Computed values

a-Al40O60, substitutional Si on the O site (Si(O)), site-to-site average | HSE06 (remark: this method missed its lab check; a learned potential made the glass) | Et − EV, vertical transition -1 → 0: 3.30 eV | -1 → 0 charge transition level below the conduction band bottom, atoms fixed in the relaxed structure of charge state -1: 2.16 eV | Et − EV, vertical transition -2 → -1: 2.80 eV | -2 → -1 charge transition level below the conduction band bottom, atoms fixed in the relaxed structure of charge state -2: 2.66 eV
a-Hf18.18Si18.18O45.45N18.18, substitutional Ag on the Si site (Ag(Si)), site-to-site average | HSE06 (remark: this method missed its lab check in oxides; a learned potential made the glass; only 2 of 6 sites gave a value) | Et − EV, vertical transition -1 → 0: 0.31 eV | -1 → 0 charge transition level below the conduction band bottom, atoms fixed in the relaxed structure of charge state -1: 4.14 eV
amorphous ZrO2, W on Zr's site, mean over sites | HSE06 (remark: this method missed its lab check; a learned potential made the glass) | Et − EV, vertical transition +2 → +1: 4.06 eV | +2 → +1 charge transition level below the conduction band bottom, atoms fixed in the relaxed structure of charge state +2: 1.15 eV | Et − EV, vertical transition +1 → +2: 1.96 eV | +1 → +2 charge transition level below the conduction band bottom, atoms fixed in the relaxed structure of charge state +1: 3.25 eV | Et − EV, vertical transition +1 → 0: 4.67 eV | +1 → 0 charge transition level below the conduction band bottom, atoms fixed in the relaxed structure of charge state +1: 0.54 eV
a-Si42.86N57.14, substitutional Sn on the Si site (Sn(Si)), site-to-site average | HSE06 (remark: this method missed its lab check in oxides; a learned potential made the glass; only 1 of 6 sites gave a value) | Et − EV, vertical transition +1 → 0: 0.97 eV | +1 → 0 charge transition level below the conduction band bottom, atoms fixed in the relaxed structure of charge state +1: 3.50 eV
a-Hf12.5Al25O62.5, substitutional S on the Al site (S(Al)), site-to-site average | HSE06 (remark: this method missed its lab check; a learned potential made the glass) | Et − EV, vertical transition +2 → +1: 3.10 eV | +2 → +1 charge transition level below the conduction band bottom, atoms fixed in the relaxed structure of charge state +2: 2.63 eV | Et − EV, vertical transition 0 → +1: 0.64 eV | 0 → +1 charge transition level below the conduction band bottom, atoms fixed in the relaxed structure of charge state 0: 5.09 eV
a-Al50N50, substitutional Au on the Al site (Au(Al)), site-to-site average | HSE06 (remark: this method missed its lab check in oxides; a learned potential made the glass; only 3 of 6 sites gave a value; often inside a band) | Et − EV, vertical transition 0 → +1: -0.19 eV | 0 → +1 charge transition level below the conduction band bottom, atoms fixed in the relaxed structure of charge state 0: 3.79 eV
a-Si40N40O20, antisite N on the O site (N(O)), site-to-site average | HSE06 (remark: this method missed its lab check in oxides; a learned potential made the glass) | Et − EV, vertical transition 0 → -1: 2.66 eV | 0 → -1 charge transition level below the conduction band bottom, atoms fixed in the relaxed structure of charge state 0: 2.12 eV | Et − EV, vertical transition -1 → 0: 0.62 eV | -1 → 0 charge transition level below the conduction band bottom, atoms fixed in the relaxed structure of charge state -1: 4.15 eV
a-Si36.36O45.45N18.18, electrons trapped by the film itself, site-to-site average | HSE06 (remark: this method missed its lab check in oxides; a learned potential made the glass; HSE06 spreads holes too much in silica; often inside a band) | Et − EV, vertical transition -1 → -2: 6.21 eV | -1 → -2 charge transition level below the conduction band bottom, atoms fixed in the relaxed structure of charge state -1: -0.75 eV